DFT results

| crystal | space group | system | measured | theory | remark | result |
|---|---|---|---|---|---|---|
| AgAl | R-3m | Cd substituting for Al (next to 3 Ag and 9 Al), 1 in 16 | - | DFT-PBEsol | - | energy of substitution 0.50 eV |
| In2Al2S3Se | - | sheet | - | DFT (LDA) | doubtful | valence band maximum below the vacuum level 6.41 eV |
| Ge₃Si | R3m, rhombohedral | - | - | DFT-HSE06 | - | calculated widest gap in the density of states around E_F 1.147 eV; calculated gap between the highest occupied and lowest unoccupied levels 1.147 eV |
| intermetallic Zn₂In₃ | P6₃/mmc, hexagonal | point defect Vac_Zn×, 30-atom supercell, Zn-rich conditions | - | SevenNet-0 (machine-learned potential) | - | ΔE_f 0.18 eV |
| intermetallic TaMo₄ | I4/mmm, tetragonal | point defect Nb_Mo (8-fold site), 1 out of 20 | - | DFT-r2SCAN | doubtful: the average over energy may be far from the value at the Fermi level itself, and can even change the other way | density of states N(E) averaged over approximately E_F ± 0.4 eV 0.435 states/eV per atom |
| intermetallic Ca₄PdAg | P4/mcc, tetragonal | (101) surface, film thickness 9.5 Å | - | DFT-PBEsol | - | WF 2.91 eV |
| Hf3InN | Cmcm | - | - | HSE12s | - | density of states N(E) averaged over approximately E_F ± 0.4 eV 0.399 states/eV per atom |
| rubidium cadmium arsenide Rb₂Cd₅As₄ | Cmcm, orthorhombic | point defect In_Cd (site 3 of 3), 1 out of 20 | - | MACE-MPA-0 (machine-learned potential) | - | energy of substitution 0.08 eV |
| intermetallic RuPtZnAl | F4̄3m, cubic | point defect Zn_Ru×, periodic cell with 32 atoms | - | DFT (LDA) | - | density of states N(E) averaged over approximately E_F ± 0.4 eV 0.265 states/eV per atom |
| Na₂SVO₄F₃ | P1̄, triclinic | neutral vanadium-on-S antisite, periodic cell with 44 atoms | - | CAM-B3LYP | - | calculated gap between the highest occupied and lowest unoccupied levels 4.672 eV; cell spin magnetic moment 7 Bohr magnetons; maximum spin magnetic moment on a single atom 1.627 Bohr magnetons |
| intermetallic La₃ScNi₈ | Cm, monoclinic | point defect Vac_La× (next to 1 La, 12 Ni and 3 Sc), pure-element reservoirs, 36-atom supercell | - | DFT-PBEsol | - | ΔE_f 0.33 eV |
| Ge₂₃Se | P1, triclinic | distant pair | - | DFT-r2SCAN | doubtful: the cells may differ in a second way, such as a distortion that only some of them made, so their differences needn't come from the stated change | pair interaction energy (negative = attractive) -0.505 eV |
| intermetallic Pt₂Pd₅ | C2/m, monoclinic | point defect Vac_Pt×, periodic cell with 28 atoms | - | r2SCAN+SOC | - | density of states N(E) averaged over approximately E_F ± 0.4 eV 1.516 states/eV per atom |
| L12 PdCu3 | Pm-3m | Ag substituting for Pd, 1 in 8 | - | DFT-r2SCAN | - | lattice parameter along the a axis 3.678 angstrom; average distance from the dopant site to its 12 nearest neighbors 2.620 angstrom; atomic volume change ΔΩ/Ω_0 0.476 % |
| magnesium lead sulfide MgPb₄S₅ | Immm, orthorhombic | point defect Vac_S× (site 3 of 3), periodic cell with 30 atoms | - | DFT-HSE06 | - | calculated widest gap in the density of states around E_F 0.950 eV; calculated gap between the highest occupied and lowest unoccupied levels 0.950 eV |
| Pb₃SSeTe | C2/m, monoclinic | (100) surface, film thickness 13.0 Å | - | MS-B86bl | - | calculated minimum direct band gap 0.917 eV |
| intermetallic Pd₂ZnIn | Fm3̄m, cubic | (110) surface, film thickness 8.9 Å | - | DFT-PBEsol | - | WF 4.74 eV |
| K₂MgH₃F | Immm, orthorhombic | (001) surface, film thickness 13.3 Å | - | HISS | - | calculated VBM–CBM gap 4.10 eV |
| Mo2C | I4/mcm | - | Mo2C (β, hexagonal, P63/mmc): formation enthalpy -46 kJ/mol, or -0.159 eV/atom (298 K) | SevenNet-l3i5 (machine-learned potential) | - | E_f 0.08 eV atom⁻¹ |
| Hf₂ZrVMn₂Si₄ | Cm, monoclinic | - | - | DFT-r2SCAN | - | compression modulus 170 GPa |
| indium gallium aluminum phosphide In₃GaAl₄P₈ | Pm, monoclinic | point defect Vac_P× (site 2 of 8), periodic cell with 32 atoms | - | DFT-HSE06 | - | calculated widest gap in the density of states around E_F 0.475 eV; calculated gap between the highest occupied and lowest unoccupied levels 0.000 eV |
| magnesium cadmium zinc sulfide MgCd₂Zn₃S₆ | Cm, monoclinic | point defect Zn_Cd× (site 1 of 2), pure-element reservoirs, 36-atom supercell | - | r2SCAN+rVV10 | doubtful: it includes the strain energy of another functional's geometry | ΔE_f -0.35 eV |
| intermetallic Sc₄Pd₂NiZn | R3̄m, rhombohedral | point defect Ag_Zn, 1 out of 4 | - | DFT-r2SCAN | - | density of states N(E) averaged over approximately E_F ± 0.4 eV 0.670 states/eV per atom |
| Co2Ni | I4/mmm | (110) surface, 8.6 Å film | - | DFT-r2SCAN | - | WF 4.55 eV |